Calculated properties

- Sr1 Te3 in P-421m: r²SCAN electron effective mass 0.38 m_0
- Pb3 Se1 Te3 Zn1 in P3m1: GGA-PBEsol electron effective mass 0.37 m_0
- C6 F2 N4 S2 in P21/c, at 6 GPa: r2SCAN+D3(BJ) electron effective mass 1.04 m_0
- MgCN2 in R-3m, -1% biaxial strain in the (11-20) plane: SCAN+rVV10 (remark: doubtful) electron effective mass 0.93 m_0
- C4H9N in P21/c, +4.5% shear strain between [100] and [010]: rVV10 (remark: doubtful: the cell isn't fully relaxed) electron effective mass 1.31 m_0
- Ac2 H2 Se1 Te1 in P-3m1: r²SCAN electron effective mass 0.32 m_0
- silver tetracyanoborate (AgBC4N4) in P-43m: r2SCAN+D4 electron effective mass 2.57 m_0
- Ga5Al3Se7S in P3m1, at 1 GPa: mTASK electron effective mass 0.64 m_0
- Co1 H6 Rb1 Zn1 in P312: r²SCAN electron effective mass 1.62 m_0
- C2 Ni1 O6 Pb1 in R-3m: optB88-vdW (remark: doubtful) electron effective mass 1.72 m_0
- Sn3GeO8 in Pmmm, -1% biaxial strain in the (010) plane: mBJ electron effective mass 0.27 m_0
- copper metavanadate (CuV2O6) in P-1, -2% uniaxial strain along [001]: HISS electron effective mass 2.35 m_0
- Bi1 Ge2 Sc1 Te5 in P3m1: r2SCAN+rVV10 electron effective mass 0.27 m_0
- wolframite-type gallium tantalate in P2/c, +1% biaxial strain in the (010) plane: r²SCAN electron effective mass 0.93 m_0
- Cd1 Cl6 Cs1 Y1 in P312, on the lattice of CsScCdCl6: r²SCAN electron effective mass 0.79 m_0
- silicon tetrafluoride (SiF4) in C2/c, +2% biaxial strain in the (001) plane, other dimensions held: vdW-DF-C09 electron effective mass 0.66 m_0
- Co1 Cu1 S2 in P63/mmc: r²SCAN (remark: doubtful) electron effective mass 0.50 m_0
- Cd2HfZrN4 in P2/m, on the lattice of Mg2HfZrN4: LDA+U (remark: doubtful) electron effective mass 0.93 m_0
- C4H11NO2 in P21/c, at 3 GPa: r2SCAN+D4 (remark: doubtful) electron effective mass 1.20 m_0
- Tl4C2SeS5 in C2: HLE16 (remark: doubtful) electron effective mass 3.59 m_0
- Ag2 Hf1 O6 Se1 in Fm-3m: mBJ electron effective mass 0.47 m_0
- Cl9 Cs4 I3 Pb4 in Pm: GGA-PBEsol (remark: doubtful: the result may have an error that comes from the set-up or the analysis) electron effective mass 0.79 m_0
- Ga4TaNb3O16 in C2, -3.6% uniaxial strain along [001]: GGA-PBEsol electron effective mass 1.15 m_0
- Be6 Cd1 Hg1 Se8 in F-43m: GGA-PBEsol electron effective mass 0.15 m_0
- Ga2 N4 Sc1 Y1 in Pmm2: r²SCAN electron effective mass 0.26 m_0
- anti-Ruddlesden–Popper Ca4As2O in I4/mmm: GLLB-SC electron effective mass 0.33 m_0
- bromoform (CHBr3) in P63, at 4 GPa: r²SCAN electron effective mass 0.90 m_0
- Cu2SiSe3 in Cmc21: LDA electron effective mass 0.09 m_0
- low cristobalite (silica), +2.25% shear strain between [001] and [100]: HSE electron effective mass 0.55 m_0 [lab value: SiO2 (amorphous): electron mass = 0.5 m_e (film, tunnelling effective mass, thermally grown thin oxide, Fowler-Nordheim tunnelling)]
- Bi1 Mn2 Na3 O6 in C2, +1.5% biaxial strain in the (001) plane: GGA-PBEsol electron effective mass 1.49 m_0
- C2 F6 Se1 in P21/m, at 3 GPa: GLLB-SC electron effective mass 2.84 m_0
- LiBa4TaNb2O12 in I4/mmm: MS1 electron effective mass 0.92 m_0